HISS gives In substituting for Sc in Y2Sc2GaN5 (R-3m, #166) (1 in 6) a calculated widest gap in the density of states around E_F of 2.070 eV and a calculated HOMO-LUMO gap of 2.070 eV.
HSEsol predicts that AgCu2AsS4 (Pmn21) has a calculated energy gap of 1.6 eV.
HSE predicts that hafnium oxide (P4_2/nmc, #137) has an a-axis lattice constant of 3.556 angstrom and a lattice constant c of 5.152 angstrom.
r²SCAN predicts that V3B3C (Cmcm) has an a-axis lattice constant of 3.006 angstrom, a b-axis length of 26.73 angstrom, a lattice constant c of 2.957 angstrom, a volumetric mass density of 5.515 g/cm³, a mean NN distance of 1.906 angstrom and a closest atom–atom distance of 1.712 angstrom.